Calculated properties

Within rVV10, monoclinic SnPb₃F₄Br₄ in Cm is found to have a shear modulus (VRH average) of 8.92 GPa, an aggregate Young's modulus Y (VRH) of 23.77 GPa, a highest Γ-point phonon frequency of the simulation cell of 330.1 cm^-1, an energy of mixing ΔE_mix (reference states: SnFBr and PbFBr, both in space group P21/m) of -2.890 meV/atom and a VRH Poisson's ratio of 0.332.

Within PET-OMat-S (machine-learned potential), hexagonal SrMg₃Cd₂ in P6/mmm is found to have a shear modulus (VRH average) of 15.46 GPa, an aggregate Young's modulus Y (VRH) of 40.07 GPa, a C11 of 46.34 GPa, a C12 of 23.32 GPa, a C13 of 23.84 GPa and a C33 of 62.97 GPa.

tetragonal Zn₂SnSe₄ in I-4 was studied in MACE-MPA-0 (machine-learned potential), where its shear modulus (VRH average) equals 19.58 GPa, its aggregate Young's modulus Y (VRH) equals 49.30 GPa, its C11 equals 48.38 GPa, its C12 equals 26.98 GPa, its C13 equals 25.68 GPa and its C33 equals 53.04 GPa.

monoclinic ZnGeAsSb in Cc was studied in PET-MAD-S 1.6 (machine-learned potential), where its shear modulus (VRH average) equals 32.88 GPa, its aggregate Young's modulus Y (VRH) equals 82.78 GPa, its VRH Poisson's ratio equals 0.259, its longitudinal acoustic velocity (polycrystalline average) equals 4.293 km s⁻¹, its transverse sound velocity v_t of the polycrystalline aggregate equals 2.449 km s⁻¹ and its θ_D from elastic constants equals 275.9 K.

Within PBEsol, trigonal Al₆AsN₅ in P31m is found to have a shear modulus (VRH average) of 93.14 GPa, an aggregate Young's modulus Y (VRH) of 235.4 GPa, a highest Γ-point phonon frequency of the simulation cell of 711.6 cm^-1, an energy of mixing ΔE_mix (reference states: AlN and AlAs, both in space group P63mc) of 153.0 meV/atom, a VRH Poisson's ratio of 0.264 and a longitudinal acoustic velocity (polycrystalline average) of 9.033 km s⁻¹.

Sr2PdSn3 in Cm was studied in MACE-MPA-0 (machine-learned potential), where its shear modulus (VRH average) equals 17.04 GPa, its aggregate Young's modulus Y (VRH) equals 44.84 GPa, its VRH Poisson's ratio equals 0.316, its longitudinal acoustic velocity (polycrystalline average) equals 3.184 km s⁻¹, its transverse sound velocity v_t of the polycrystalline aggregate equals 1.651 km s⁻¹ and its θ_D from elastic constants equals 180.7 K.

rhombohedral Ba₂PBr in R-3m was studied in PBEsol, where its shear modulus (VRH average) equals 17.29 GPa, its aggregate Young's modulus Y (VRH) equals 44.03 GPa, its C11 equals 59.42 GPa, its C12 equals 19.42 GPa and its C13 equals 23.10 GPa.

Within PET-OMat-S+D3(BJ) (machine-learned potential), hexagonal RbZnP in P6₃/mmc is found to have a shear modulus (VRH average) of 24.33 GPa, an aggregate Young's modulus Y (VRH) of 60.17 GPa, a C11 of 102.2 GPa, a C12 of 29.85 GPa, a C13 of 11.92 GPa and a C33 of 53.53 GPa.

Within PET-OMat-S (machine-learned potential), tetragonal MgZr₆Al in P4/mmm is found to have a shear modulus (VRH average) of 43.35 GPa, an aggregate Young's modulus Y (VRH) of 111.1 GPa, a C11 of 128.2 GPa, a C12 of 61.33 GPa, a C13 of 64.78 GPa and a C33 of 123.1 GPa.

rhombohedral Ni₃In₂Te₂ in R-3m was studied in SevenNet-0 (machine-learned potential), where its shear modulus (VRH average) equals 16.64 GPa, its aggregate Young's modulus Y (VRH) equals 45.24 GPa, its C11 equals 71.45 GPa, its C12 equals 42.10 GPa, its C13 equals 43.61 GPa and its C33 equals 81.35 GPa.

Within SevenNet-l3i5 (machine-learned potential), monoclinic WGeSi in C2/m is found to have a shear modulus (VRH average) of 93.83 GPa, an aggregate Young's modulus Y (VRH) of 243.3 GPa, a VRH Poisson's ratio of 0.296, a longitudinal acoustic velocity (polycrystalline average) of 5.467 km s⁻¹, a transverse sound velocity v_t of the polycrystalline aggregate of 2.941 km s⁻¹ and a θ_D from elastic constants of 400.7 K.

trigonal YHfNbO₆ in P-31c was studied in vdW-DF3-opt1, where its shear modulus (VRH average) equals 75.05 GPa, its aggregate Young's modulus Y (VRH) equals 194.6 GPa, its C11 equals 317.2 GPa, its C12 equals 152.0 GPa and its C13 equals 106.4 GPa.

Within PET-MAD-S 1.6 (machine-learned potential), tetragonal MgScIrPt in P4mm is found to have a shear modulus (VRH average) of 63.84 GPa, an aggregate Young's modulus Y (VRH) of 167.1 GPa, a C11 of 196.8 GPa, a C12 of 141.5 GPa, a C13 of 99.01 GPa and a C33 of 238.5 GPa.

Within PBEsol, triclinic Sc₄In₃GaO₁₂ in P-1 is found to have a shear modulus (VRH average) of 60.58 GPa, an aggregate Young's modulus Y (VRH) of 161.9 GPa, a VRH Poisson's ratio of 0.337, a longitudinal acoustic velocity (polycrystalline average) of 6.554 km s⁻¹ and a transverse sound velocity v_t of the polycrystalline aggregate of 3.253 km s⁻¹.

tetragonal Ba₂IBr₃ in P-4m2 was studied in PET-OMat-S+D3(BJ) (machine-learned potential), where its shear modulus (VRH average) equals 7.57 GPa, its aggregate Young's modulus Y (VRH) equals 20.55 GPa, its highest Γ-point phonon frequency of the simulation cell equals 111.0 cm^-1, its energy of mixing ΔE_mix (reference states: BaI₂ and BaBr₂, both in space group Fm-3m) equals 17.11 meV/atom, its VRH Poisson's ratio equals 0.358 and its longitudinal acoustic velocity (polycrystalline average) equals 2.786 km s⁻¹.

hexagonal La₂AgSi₃ in P-6m2 was studied in PET-OMat-S (machine-learned potential), where its shear modulus (VRH average) equals 37.84 GPa, its aggregate Young's modulus Y (VRH) equals 97.40 GPa, its C11 equals 123.7 GPa, its C12 equals 64.45 GPa, its C13 equals 49.65 GPa and its C33 equals 113.8 GPa.

Within PBEsol, CaTlAlS4 in Cmcm is found to have a shear modulus (VRH average) of 13.70 GPa, an aggregate Young's modulus Y (VRH) of 37.83 GPa, a VRH Poisson's ratio of 0.381, a longitudinal acoustic velocity (polycrystalline average) of 4.254 km s⁻¹ and a transverse sound velocity v_t of the polycrystalline aggregate of 1.866 km s⁻¹.

Within PET-OMat-S (machine-learned potential), CdHgZn2TeSe3 in Cm is found to have a shear modulus (VRH average) of 18.39 GPa, an aggregate Young's modulus Y (VRH) of 48.62 GPa, a highest Γ-point phonon frequency of the simulation cell of 196.3 cm^-1, an energy of mixing ΔE_mix (reference states: CdHgZn₂Te₄ and CdHgZn₂Se₄, both in space group Cm) of 0.493 meV/atom, a VRH Poisson's ratio of 0.322 and a longitudinal acoustic velocity (polycrystalline average) of 3.438 km s⁻¹.

Within PBEsol, Ba3Ca2SnS6 in C2 is found to have a shear modulus (VRH average) of 26.47 GPa, an aggregate Young's modulus Y (VRH) of 67.11 GPa, a VRH Poisson's ratio of 0.268, a longitudinal acoustic velocity (polycrystalline average) of 4.541 km s⁻¹ and a transverse sound velocity v_t of the polycrystalline aggregate of 2.558 km s⁻¹.

cubic MgHfIrAl in F-43m was studied in LDA, where its shear modulus (VRH average) equals 73.89 GPa, its aggregate Young's modulus Y (VRH) equals 193.7 GPa, its C11 equals 214.5 GPa, its C12 equals 148.8 GPa and its C44 equals 126.0 GPa.

orthorhombic aluminum phosphide in Cmc2₁ was studied in PET-OMAD-S (machine-learned potential), where its shear modulus (VRH average) equals 40.25 GPa, its aggregate Young's modulus Y (VRH) equals 103.8 GPa, its highest Γ-point phonon frequency of the simulation cell equals 431.9 cm^-1, its VRH Poisson's ratio equals 0.290, its longitudinal acoustic velocity (polycrystalline average) equals 7.606 km s⁻¹ and its transverse sound velocity v_t of the polycrystalline aggregate equals 4.139 km s⁻¹.

monoclinic Mg₂Cd₂Zn₂Te₅Se in Pm was studied in PET-OMat-S (machine-learned potential), where its shear modulus (VRH average) equals 14.95 GPa, its aggregate Young's modulus Y (VRH) equals 39.63 GPa, its highest Γ-point phonon frequency of the simulation cell equals 265.5 cm^-1, its energy of mixing ΔE_mix (reference states: MgCdZnTe₃ and MgCdZnSe₃, both in space group R3m) equals -9.470 meV/atom, its VRH Poisson's ratio equals 0.326 and its longitudinal acoustic velocity (polycrystalline average) equals 3.461 km s⁻¹.

K2Na2SeTe in P4mm was studied in PET-OMat-S (machine-learned potential), where its shear modulus (VRH average) equals 10.32 GPa, its aggregate Young's modulus Y (VRH) equals 25.97 GPa, its C11 equals 34.38 GPa, its C12 equals 5.17 GPa, its C13 equals 13.05 GPa and its C33 equals 30.01 GPa.

Within PET-OMat-S (machine-learned potential), hexagonal CoAl₃ in P6₃/mmc is found to have a shear modulus (VRH average) of 54.30 GPa, an aggregate Young's modulus Y (VRH) of 142.2 GPa, a C11 of 207.7 GPa, a C12 of 134.0 GPa, a C13 of 48.86 GPa and a C33 of 242.1 GPa.